When SrZn2Y (Fm-3m) is calculated with LDA (remark: without LO-TO splitting), the highest zone-center phonon frequency is 152 cm-1. When Ta2WTi2C5 (P3m1) is calculated with PET-OMat-S (machine-learned potential) (remark: doubtful: the cell is unstable against strain in DFT), the elastic constant C44 is 9.98 GPa and the Poisson's ratio (Hill average) is 0.381. When TaSi2C3 (P3m1) (+2% uniaxial strain along [0001]) is calculated with HSE06, the density of states within about 0.2 eV of the Fermi level is 0.278 states/eV per atom, the energy relative to the unstrained cell is 6.053 meV/atom and the uniaxial stress, positive in tension is 8.220 GPa. When CaPdO3 (P6_3mc) (fixed BaPdO3 cell) is calculated with DSH, the theoretical smallest direct gap is 5.110 eV.